- amorphous oxide with a metal composition of In:Ga:Zn = 2:3:1, O atom (bonded to 2 Ga and 1 Zn; 3.09 Å from the defect) at an O vacancy (charge +2; the missing O was bonded to 1 In and 2 Ga; nearest metals Ga at 2.0 Å, In at 2.0 Å, Ga at 3.0 Å, Ga at 3.1 Å and Ga at 3.5 Å): LAK on r2SCAN geometries (remark: such values missed their lab check; a learned potential made the glass) quadrupole coupling C_Q of ¹⁷O 5.00 MHz
- aminated monoclinic HfO2(001), with 3.8 bridging NH2 and 3.8 bridging OH per nm², N atom (in C8H25N4Sn; bonded to 2 C and Sn; one of 2 alike) of reacted Sn(NMe2)4 (turned into C8H25N4Sn (with H from the slab, on Hf and N)), coverage 0.95 per nm²: r2SCAN ΔSCF on r2SCAN+rVV10 geometries (remark: its lab check passed, but had no case like this; the surface is metastable, as it has a lower form; other products may be lower) core-level N 1s binding energy (from the vacuum level of the adsorbate-free surface, calibrated to one measured line) 402.06 eV
- an O vacancy near the interface of amorphous Al2O3 on amorphous InGaZnO4, 2.5 Å into the amorphous InGaZnO4 from interface 2: r2SCAN (remark: one site in one model; one charge is only metastable; the defect moves or rebonds away from this site; a lower state of another sort isn't counted; a nearby site is lower; a lower structure may be missing; the same calculation in HSE06 missed its lab check) transition level above valence band of amorphous InGaZnO4 (+2/+1) 3.54 eV
- Zn2SnO4 (P4122) with Mo on 3.12% of the Zn sites (7.7×10²⁰ cm⁻³), periodic array of neutral dopants, site beside 6 O, at the undoped r2SCAN lattice, no spin-orbit coupling: r2SCAN (remark: the same calculation in HSE06 missed its lab check) computed change in the band gap on doping (between the host-like band edges) 0.020 eV
- wurtzite AlN (space group P63mc), Ca on Al's site next to Zr on Al's site, in its lowest form at each charge: DD-r2SCAN (remark: not checked against measurements) relaxation volume (charge 0) 20.5 Å³, slope of the formation energy with tensile biaxial strain in the (001) plane (charge 0) -542 meV/%, slope of the formation energy with tensile strain under uniaxial stress along [100] (charge 0) -193 meV/%
- amorphous In-Ga oxide (In:Ga = 1:2), Ga atom (bonded to 5 O; 3.94 Å from the defect) at an O vacancy holding one H (charge +1; as H on metal; the missing O was bonded to 1 In and 2 Ga; nearest metals Ga at 1.9 Å, In at 2.2 Å, Ga at 2.3 Å, Ga at 3.1 Å and Ga at 3.7 Å): r2SCAN (remark: such values missed their lab check; a learned potential made the glass) quadrupole coupling C_Q of ⁷¹Ga 16.6 MHz, field-gradient asymmetry η 0.40
- MoF₆ adsorbate on a tetragonal MoSi₂(112) slab with Si termination and a pre-existing F adlayer of 14.5 atoms nm⁻², 1.24 nm² cell: r2SCAN+rVV10//rev-vdW-DF2 (remark: the same calculation in rev-vdW-DF2 missed its lab check on clean surfaces; the surface itself rearranges; the layer rearranges into a lower form than its reference; it may split as it lands; a ligand has nearly left the adsorbed molecule; the layer has a lower arrangement that the search missed; may include a further rebuilding of the surface) change in adsorption energy from the clean surface (positive if weaker) 2.33 eV
- Pd2Si (space group P-62m), Fe migration by the interstitial mechanism: r2SCAN Bader charge of Fe (in the lowest state) 0.54 e, magnetic moment of Fe (in the lowest state) 3.13 μB, relaxation volume (in the lowest state) 14.7 Å³, shortest Fe-Si distance (in the lowest state) 2.45 Å, shortest Fe-Pd distance (in the lowest state) 2.46 Å
- reaction Ir(cyclo[CCH2CH2CHCHCH2CH2CH])(MeCp)* → Ir(MeCp)* + cyclo[CCH2CH2CHCHCH2CH2CH]* on Ir(111) precovered with 3.7 N per nm², 1.61 nm² cell: rev-vdW-DF2 (remark: this method missed its lab check on clean surfaces' barriers; DFT didn't follow the whole path; the clean surface's cell may differ in width; the clean surface's value is doubtful) energy of the transition state less that on the clean surface, both relative to the gas 0.83 eV
- cubic Ag (space group Fm3̄m), vacancy-assisted diffusion of substitutional Pt on Ag sites, path: the lowest for long-range travel: PBEsol migration barrier 1.33 eV
- glassy Y₂O₃, one N2 molecule, at one cell's bottleneck, in a ring of 4 Y and 4 O atoms, centred 1.91 Å from the nearest atom of the undisturbed glass, closest contact N to O 2.32 Å: r2SCAN+rVV10 (remark: not checked against measurements; a learned potential made the glass) barrier to permeation (highest point of the easiest path through the glass, relative to the free gas) 2.48 eV, barrier to diffusion (highest point of the easiest path through the glass, relative to the lowest site) 2.39 eV, zero-point correction to the barrier to permeation 0.06 eV
- gas-phase reaction HfCl3(OSiH3) → HfCl2(OSiH3) + Cl: a collision-limit estimate on ωB97M(2)//PBE0-D3(BJ) (remark: not checked against measurements) log10 of an upper bound on the high-pressure rate constant in s⁻¹ (200 °C) -38.6, log10 of an upper bound on the high-pressure rate constant in s⁻¹ (300 °C) -28.8, log10 of an upper bound on the high-pressure rate constant in s⁻¹ (400 °C) -22.0